First-principles data

formula & system & method & remark & result \\
\hline
ZrO$_{2}$:(La,Mo) in the polar Pca2₁ phase, on 6.25% and 3.12% of cation sites respectively & stress-free, one quasi-random Zr29La2MoO64 cell, uniform polarization reversal with oxygen crossing the cation planes, through Pbcm & r²SCAN & not checked against measurements & polarization switching barrier 135.7 meV per formula unit; energy offset of the reversed-polarization state from the starting state, without dopant migration 6.5 meV per formula unit; spontaneous polarization P$_{s}$ (half the switched charge along c) 70.4 μC/cm² \\
polar orthorhombic (Pca21) Hf$_{0.5}$Zr$_{0.5}$O$_{2}$ with Ti on 12.5% of the cation sites & (111) film at 0% biaxial strain, one quasi-random Hf14Zr14Ti4O64 cell, lowest unconstrained path found for polarization reversal in 32 formula units & HSE06 on r²SCAN+rVV10 geometries & not checked against measurements; may be too low & polarization switching barrier 19.6 meV per formula unit \\
polar Pca2₁ phase of ZrO$_{2}$ with 6.25 cat.% Ba and compensating vacancies on 3.12% of O sites & (111) film at 0% biaxial strain, one quasi-random Zr30Ba2O62 cell, lowest unconstrained path found for polarization reversal in 32 formula units & LDA & not checked against measurements & polarization switching barrier 23.0 meV per formula unit \\
polar Pca2₁ phase of ZrO$_{2}$ with 6.25 cat.% Er and compensating vacancies on 1.56% of O sites & (111) film at 0% biaxial strain, one quasi-random Zr30Er2O63 cell, lowest unconstrained path found for polarization reversal in 32 formula units & LDA & not checked against measurements & polarization switching barrier 23.8 meV per formula unit \\
Hf$_{0.5}$Zr$_{0.5}$O$_{2}$:(Ca,Ta) in the polar Pca2₁ phase, on 6.25% and 12.5% of cation sites respectively & stress-free, one quasi-random Hf13Zr13Ta4Ca2O64 cell, uniform polarization reversal with the polar and spacer layers swapping roles & r²SCAN & not checked against measurements & polarization switching barrier 47.7 meV per formula unit; energy offset of the reversed-polarization state from the starting state, without dopant migration 4.8 meV per formula unit; spontaneous polarization P$_{s}$ (half the switched charge along c) 51.0 μC/cm² \\
polar orthorhombic (Pca21) HfO2 with Ce on 12.5% of the cation sites & (111) film at -2% biaxial strain, one quasi-random Hf28Ce4O64 cell, uniform polarization reversal with the polar and spacer layers swapping roles & r²SCAN+rVV10 & not checked against measurements & polarization switching barrier 43.1 meV per formula unit; energy offset of the reversed-polarization state from the starting state, without dopant migration 7.7 meV per formula unit; spontaneous polarization P$_{s}$ (half the switched charge along c) 51.1 μC/cm²; out-of-plane component of the spontaneous polarization (P$_{s}$) 30.5 μC/cm² \\
wurtzite GaN alloyed with Be and Hf at 8.33% and 8.33% of the cation sites, respectively & stress-free, one quasi-random Ga40Be4Hf4N48 cell, uniform polarization reversal through the layered hexagonal structure & HSE06 on r²SCAN+rVV10 geometries & not checked against measurements & polarization switching barrier 363.8 meV per formula unit \\
polar orthorhombic (Pca21) HfO2 with Gd on 12.5% of the cation sites and compensating vacancies on 3.12% of the O sites & (111) film at +2% biaxial strain, one quasi-random Hf28Gd4O62 cell, lowest unconstrained path found for polarization reversal in 32 formula units & GGA-PBEsol & not checked against measurements & polarization switching barrier 29.2 meV per formula unit \\
orthorhombic (oIII, Pca2_1) ZrO$_{2}$ with 1.56% of its oxygen sites left vacant without charge compensation & (001) film at -2% biaxial strain, Zr32O63 cell, lowest unconstrained path found for polarization reversal in 32 formula units & GGA-PBEsol & not checked against measurements; the path passes a structure below both polar states; a path that begins at a vacancy wasn't tried & polarization switching barrier 26.1 meV per formula unit \\
polar orthorhombic (Pca21) ZrO2 with Y on 6.25% of the cation sites and Cl on 3.12% of the anion sites & stress-free, one quasi-random Zr30Y2O62Cl2 cell, uniform polarization reversal with oxygen crossing the cation planes, through Pbcm & LDA & not checked against measurements & polarization switching barrier 108.3 meV per formula unit; energy offset of the reversed-polarization state from the starting state, without dopant migration 1.4 meV per formula unit; spontaneous polarization P$_{s}$ (half the switched charge along c) 61.8 μC/cm² \\
wurtzite GaN alloyed with Ca and Sn at 25% and 25% of the cation sites, respectively & stress-free, one quasi-random Ga24Ca12Sn12N48 cell, lowest unconstrained path found for polarization reversal in 48 formula units & r²SCAN & not checked against measurements & polarization switching barrier 64.3 meV per formula unit \\
wurtzite Al0.67Sc0.33N with Mg on 2.08% of the cation sites and Si on 2.08% of the cation sites & stress-free, one quasi-random Al30Sc16SiMgN48 cell, lowest unconstrained path found for polarization reversal in 48 formula units & r²SCAN & not checked against measurements & polarization switching barrier 59.8 meV per formula unit \\
wurtzite AlN alloyed with Ca and Hf at 8.33% and 8.33% of the cation sites, respectively & (0001) film at +3% biaxial strain, one quasi-random Al40Ca4Hf4N48 cell, uniform polarization reversal through the layered hexagonal structure & HSE06 on r²SCAN+rVV10 geometries & not checked against measurements & polarization switching barrier 181.1 meV per formula unit \\
polar orthorhombic (Pca21) HfO2 with Y on 6.25% of the cation sites and compensating vacancies on 1.56% of the O sites & (001) film at -1% biaxial strain, one quasi-random Hf30Y2O63 cell, uniform polarization reversal with the polar and spacer layers swapping roles & r²SCAN & not checked against measurements & polarization switching barrier 68.5 meV per formula unit; energy offset of the reversed-polarization state from the starting state, without dopant migration 19.8 meV per formula unit; spontaneous polarization P$_{s}$ (half the switched charge along c) 50.4 μC/cm² \\
polar Pca2₁ phase of ZrO$_{2}$ with 12.5 cat.% Al and compensating vacancies on 3.12% of O sites & (111) film at +2% biaxial strain, one quasi-random Zr28Al4O62 cell, uniform polarization reversal with oxygen crossing the cation planes, through Pbcm & GGA-PBEsol & not checked against measurements; the polar phase is strongly distorted & polarization switching barrier 143.2 meV per formula unit; energy offset of the reversed-polarization state from the starting state, without dopant migration 13.2 meV per formula unit; spontaneous polarization P$_{s}$ (half the switched charge along c) 81.6 μC/cm² \\
wurtzite AlN with Ca on 16.7% of the cation sites and Si on 16.7% of the cation sites & (0001) film at 0% biaxial strain, one quasi-random Al32Ca8Si8N48 cell, uniform polarization reversal through the layered hexagonal structure & r²SCAN & not checked against measurements & polarization switching barrier 485.5 meV per formula unit; energy offset of the reversed-polarization state from the starting state, without dopant migration -7.9 meV per formula unit; spontaneous polarization P$_{s}$ (half the switched charge along c) 127.1 μC/cm² \\
wurtzite ZnO alloyed with Li and In at 16.7% and 16.7% of the cation sites, respectively & stress-free, one quasi-random Zn32Li8In8O48 cell, lowest unconstrained path found for polarization reversal in 48 formula units & HSE06 on r²SCAN+rVV10 geometries & not checked against measurements & polarization switching barrier 32.5 meV per formula unit \\
wurtzite Zn0.67Mg0.33O with Si on 2.08% of the cation sites and compensating vacancies on 2.08% of the cation sites & stress-free, one quasi-random Zn30Mg16SiO48 cell, lowest unconstrained path found for polarization reversal in 48 formula units & r²SCAN & not checked against measurements & polarization switching barrier 44.9 meV per formula unit \\
wurtzite AlN alloyed with Li and P at 4.17% and 4.17% of the cation sites, respectively & stress-free, one quasi-random Al44Li2P2N48 cell, uniform polarization reversal through the layered hexagonal structure & r²SCAN & not checked against measurements & polarization switching barrier 234.1 meV per formula unit; energy offset of the reversed-polarization state from the starting state, without dopant migration 3.9 meV per formula unit; spontaneous polarization P$_{s}$ (half the switched charge along c) 135.7 μC/cm² \\
polar orthorhombic (Pca21) HfO2 with Ti on 6.25% of the cation sites & (001) film at +1% biaxial strain, one quasi-random Hf30Ti2O64 cell, lowest unconstrained path found for polarization reversal in 32 formula units & r²SCAN & not checked against measurements; the path passes a structure below both polar states; the saddle is unconfirmed & polarization switching barrier 7.0 meV per formula unit \\
polar orthorhombic (Pca21) HfO$_{2}$ with Ti on 12.5% of the cation sites & (111) film at -2% biaxial strain, one quasi-random Hf28Ti4O64 cell, uniform polarization reversal with the polar and spacer layers swapping roles & r²SCAN & not checked against measurements & polarization switching barrier 44.2 meV per formula unit; energy offset of the reversed-polarization state from the starting state, without dopant migration -1.0 meV per formula unit; spontaneous polarization P$_{s}$ (half the switched charge along c) 57.7 μC/cm² \\
w-AlN:Y with Y at 16.7% of cation sites, located in every other (0001) cation plane & stress-free, Al40Y8N48 cell, uniform polarization reversal through the layered hexagonal structure & GGA-PBEsol & not checked against measurements & polarization switching barrier 214.1 meV per formula unit; energy offset of the reversed-polarization state from the starting state, without dopant migration -0.1 meV per formula unit \\
wz-Al$_{0.75}$Sc$_{0.25}$N with Hf and compensating vacancies on 6.25% and 2.08% of the cation lattice sites, respectively & (0001) film at 0% biaxial strain, one quasi-random Al32Sc12Hf3N48 cell, lowest unconstrained path found for polarization reversal in 48 formula units & r²SCAN+rVV10 & not checked against measurements & polarization switching barrier 57.3 meV per formula unit \\
wurtzite Zn0.67Mg0.33O with Se on 4.17% of the anion sites & stress-free, one quasi-random Zn32Mg16O46Se2 cell, uniform polarization reversal through the layered hexagonal structure & r²SCAN & not checked against measurements & polarization switching barrier 86.8 meV per formula unit; energy offset of the reversed-polarization state from the starting state, without dopant migration 8.6 meV per formula unit; spontaneous polarization P$_{s}$ (half the switched charge along c) 79.5 μC/cm² \\
polar Pca2₁ phase of HfO$_{2}$ with 6.25 cat.% Ba and compensating vacancies on 3.12% of O sites & (111) film at +2% biaxial strain, one quasi-random Hf30Ba2O62 cell, uniform polarization reversal with oxygen crossing the cation planes, through Pbcm & r²SCAN & not checked against measurements & polarization switching barrier 158.6 meV per formula unit; energy offset of the reversed-polarization state from the starting state, without dopant migration 5.4 meV per formula unit; spontaneous polarization P$_{s}$ (half the switched charge along c) 72.8 μC/cm² \\
wurtzite GaN alloyed with Be and Si at 25% and 25% of the cation sites, respectively & stress-free, one quasi-random Ga24Be12Si12N48 cell, uniform polarization reversal through the layered hexagonal structure & HSE06 on r²SCAN+rVV10 geometries & not checked against measurements & polarization switching barrier 484.0 meV per formula unit \\
Y-doped wurtzite AlN with Y on 8.33% of cation sites & (0001) film at -1% biaxial strain, one quasi-random Al44Y4N48 cell, lowest unconstrained path found for polarization reversal in 48 formula units & r²SCAN+rVV10 & not checked against measurements & polarization switching barrier 73.8 meV per formula unit \\
wurtzite ZnO with Be on 8.33% of the cation sites & (0001) film at +3% biaxial strain, one quasi-random Zn44Be4O48 cell, uniform polarization reversal through the layered hexagonal structure & GGA-PBEsol & not checked against measurements & polarization switching barrier 133.3 meV per formula unit; energy offset of the reversed-polarization state from the starting state, without dopant migration 0.1 meV per formula unit; spontaneous polarization P$_{s}$ (half the switched charge along c) 76.0 μC/cm² \\
wurtzite GaN with Lu on 33.3% of the cation sites & (0001) film at -1% biaxial strain, one quasi-random Ga32Lu16N48 cell, uniform polarization reversal through the layered hexagonal structure & GGA-PBEsol & not checked against measurements & polarization switching barrier 375.4 meV per formula unit; energy offset of the reversed-polarization state from the starting state, without dopant migration 1.6 meV per formula unit; spontaneous polarization P$_{s}$ (half the switched charge along c) 116.8 μC/cm² \\
polar Pca2₁ Hf$_{0.5}$Zr$_{0.5}$O$_{2}$ with cation-site Sc and anion-site Cl fractions of 6.25% and 3.12% respectively & stress-free, one quasi-random Hf15Zr15Sc2O62Cl2 cell, lowest unconstrained path found for polarization reversal in 32 formula units & r²SCAN+rVV10 & not checked against measurements & polarization switching barrier 41.6 meV per formula unit \\
wurtzite AlN with Zn on 25% of the cation sites and Mo on 8.33% of the cation sites & stress-free, one quasi-random Al32Zn12Mo4N48 cell, lowest unconstrained path found for polarization reversal in 48 formula units & r²SCAN & not checked against measurements; an electronic state is unsure; a structure has almost no gap, so the k-mesh may be too coarse & polarization switching barrier 85.6 meV per formula unit \\
wurtzite Al0.67Sc0.33N with Ca on 8.33% of the cation sites and Ti on 8.33% of the cation sites & stress-free, one quasi-random Al24Sc16Ti4Ca4N48 cell, uniform polarization reversal through the layered hexagonal structure & HSE06 on r²SCAN+rVV10 geometries & not checked against measurements & polarization switching barrier 59.8 meV per formula unit \\